Simulation summary

Task: estimate the optB88-vdW result for TlCdRhCl6 (P312) (ε_biax = -0.5% in the (10-10) plane).
Answer: volume 28 Å³/atom

Task: estimate the HSE06 result for Ni2AuCd (P4/mmm).
Answer: volume 14 Å³/atom

Q: What does MACE-MPA-0 (machine-learned potential) give for Fe3Pt6Mn2Ni (C2/m) (remark: not the ground state)?
A: The volume is 14 Å³/atom.

Task: estimate the PBEsol result for MoGe (P213).
Answer: volume 15 Å³/atom

Q: What does HSE12s give for Co2AlGe (P4/mmm) (remark: doubtful)?
A: The volume is 12 Å³/atom.

Task: estimate the PET-OMat-S (machine-learned potential) result for MgZnSe2 (R3m) (+3% biaxial strain in the (0001) plane).
Answer: volume 26 Å³/atom

Task: estimate the SevenNet-0 (machine-learned potential) result for ordered Rb0.5Na0.5HCl2 (I422).
Answer: volume 24 Å³/atom

Q: What does rigid-ion Morse (force field) give for barium metasilicate (P212121)?
A: The volume is 16 Å³/atom.

Q: What does LDA give for Zr2RuRh (Fm-3m)?
A: The volume is 17 Å³/atom.

Q: What does r2SCAN give for LiAg3Ge2O6 (P21)?
A: The volume is 13 Å³/atom.

Task: estimate the PET-MAD-S 1.6 (machine-learned potential) result for BaCaIn2Al2Te8 (P422) (-2% biaxial strain in the (001) plane).
Answer: volume 35 Å³/atom

Task: estimate the rVV10 result for TaPt2SSe5 (P3m1).
Answer: volume 22 Å³/atom